First-principles data

Formula, System, Theory, Remark, Result
the reaction IrCp(CO)2* → Ir(CO)2* + (Cp)* on Ir(111), -, RPBE//rev-vdW-DF2, "an adsorbate's ring lies on the surface, and has nearly left its metal", activation energy from the adsorbed reactant 0.43 eV
reaction MoO2(acac)2* → MoO2(acac)* + acac* on Mo(110) precovered with 11.4 Si per nm², "1.75 nm² cell, acac: acetylacetonate", RPBE//rev-vdW-DF2, "the barrier may be too high, as the path starts above the reactants' lowest state; DFT didn't follow the whole path", activation energy from the adsorbed reactant 1.80 eV; transition-state energy relative to the gas-phase reactant 0.18 eV
reaction HI* → H* + I* on Ru(0001) precovered with 1.3 dmpd per nm², "1.59 nm² cell, dmpd: 2,4-dimethylpentadienyl", RPBE//rev-vdW-DF2, an adsorbed state may be short-lived; the saddle is mainly another motion than the bond's breaking, activation energy from the adsorbed reactant 0.21 eV
reaction Ru(dmbd)(CO)3* → Ru(dmbd)(CO)2* + CO* on Al/Ru-terminated RuAl(110), "dmbd: 2,3-dimethylbutadiene", optB88-vdW//rev-vdW-DF2, the same calculation in rev-vdW-DF2 missed its lab check, activation energy from the adsorbed reactant 0.05 eV; transition-state energy relative to the gas-phase reactant -2.77 eV
the reaction N2O* → N2* + O* on Rh(111) precovered with 3.0 PF3 per nm², 1.01 nm² cell, optB88-vdW//rev-vdW-DF2, the same calculation in rev-vdW-DF2 missed its lab check on clean surfaces' barriers, "activation energy from the adsorbed reactant 0.04 eV; reverse activation energy relative to the separately adsorbed products 2.69 eV; transition-state energy relative to the gas-phase reactant -0.52 eV; transition-state energy relative to that on the clean surface, both referenced to the gas phase -0.05 eV"
reaction Ni(dmap)2* → Ni(CH3N(CH3)CHCH(CH3)O)(dmap)* + H* on Ni/Si-terminated NiSi(111) precovered with 2.6 H per nm², "1.54 nm² cell, dmap: 1-dimethylamino-2-propoxide", RPBE//rev-vdW-DF2, further bonds break past the saddle, activation energy from the adsorbed reactant 2.29 eV; transition-state energy relative to the gas-phase reactant 0.41 eV
the reaction CH3C(CH3)NCCHN* → CH3C(CH2)NCCHN* + H* on Co/Si-terminated CoSi2(110), -, rev-vdW-DF2, this method missed its lab check, activation energy from the adsorbed reactant 1.02 eV
reaction Mo((CH3)3CN)2(N(CH3)2)2* → Mo((CH3)3CN)2(N(CH3)2)* + N(CH3)2* on Mo/Si-terminated tetragonal MoSi2(110), -, rev-vdW-DF2, "this method missed its lab check; only an estimate, as no saddle converged", activation energy from the adsorbed reactant 0.53 eV; transition-state energy relative to the gas-phase reactant -2.66 eV
the reaction Al(N(CH3)2)3* → Al(N(CH3)2)2* + N(CH3)2* on Al-terminated D023-ZrAl3(110), -, optB88-vdW//rev-vdW-DF2, the same calculation in rev-vdW-DF2 missed its lab check, activation energy from the adsorbed reactant 0.61 eV; transition-state energy relative to the gas-phase reactant -2.31 eV
the reaction Si2Cl6* → 2 SiCl3* on Si-terminated C54-TiSi2(111) precovered with 3.7 CH3CH(CH3)O per nm², 1.36 nm² cell, RPBE//rev-vdW-DF2, "the surface itself rearranges; the barrier may be too high, as the path starts above the reactants' lowest state; the layer rearranges into a higher form than its reference, and a lower one may exist; only an estimate, as no saddle converged; the reactant is unbound in this method, so this means little", activation energy from the adsorbed reactant 3.01 eV
reaction Al(dmap)Cl2* → AlCl2* + dmap* on Al/Cu-terminated η2-CuAl(001) (axes b < c < a), dmap: 1-dimethylamino-2-propoxide, r2SCAN+rVV10//rev-vdW-DF2, the same calculation in rev-vdW-DF2 missed its lab check; the surface itself rearranges; DFT didn't follow the whole path, activation energy from the adsorbed reactant 1.23 eV; transition-state energy relative to the gas-phase reactant -0.99 eV
the reaction SiBr2I* → SiBr2* + I* on Si-terminated HfSi(210) (axes b < c < a), -, RPBE//rev-vdW-DF2, -, activation energy from the adsorbed reactant 0.05 eV
reaction SiH3CH3* → CH3* + SiH3* on Co/Si-terminated CoSi(100) precovered with 1.9 (EtCp) per nm², cell cross-section 1.56 nm^2, optB88-vdW//rev-vdW-DF2, the same calculation in rev-vdW-DF2 missed its lab check on clean surfaces' barriers; it may split as it lands, activation energy from the adsorbed reactant 1.00 eV
reaction Ni(tmeda)Cl2* → NiCl2* + tmeda* on Al/Ni-terminated NiAl(110) precovered with 6.1 Cl per nm², "1.64 nm² cell, tmeda: tetramethylethylenediamine", r2SCAN+rVV10//rev-vdW-DF2, "the same calculation in rev-vdW-DF2 missed its lab check on clean surfaces' barriers; the barrier may be too high, as the path starts above the reactants' lowest state; the search may have missed a lower arrangement of the layer; the path may rise further; only an estimate, as no saddle converged; may be bound too weakly, as this method favours another spin", activation energy from the adsorbed reactant 0.52 eV
the reaction WF6* → WF5* + F* on Si-terminated tetragonal WSi2(112) precovered with 18.5 W per nm², 1.24 nm² cell, optB88-vdW//rev-vdW-DF2, "the same calculation in rev-vdW-DF2 missed its lab check on clean surfaces' barriers; an adsorbed state may be short-lived; it may split as it lands; the layer is metastable; only an estimate, as no saddle converged", activation energy from the adsorbed reactant 0.03 eV
"H-transfer step from adsorbed CH3CH2CH3 to the Pt(111) surface, CH3CH2CH3* → CH3CH2CH2* + H*", -, rev-vdW-DF2, this method missed its lab check, activation energy from the adsorbed reactant 0.64 eV; transition-state energy relative to the gas-phase reactant 0.21 eV
reaction AlH3(N(CH3)3)* → AlH2(N(CH3)3)* + H* on Al-terminated θ-CuAl2(001) precovered with 2.2 Me-amd per nm², "1.83 nm² cell, Me-amd: N,N'-dimethylacetamidinate", r2SCAN+rVV10//rev-vdW-DF2, "the same calculation in rev-vdW-DF2 missed its lab check on clean surfaces' barriers; the layer has a lower arrangement that the search missed; the layer rearranges into a higher form than its reference, and a lower one may exist", activation energy from the adsorbed reactant 0.69 eV; transition-state energy relative to the gas-phase reactant -0.58 eV